DFT results

At the DFT-PBEsol level, TaZr4C4 (No. 87) shows an energy of formation of -0.82 eV/atom.
At the r²SCAN+D3(BJ) level, a sheet of Ta2S (No. 129) (1L) shows an energy of formation of -0.63 eV/atom.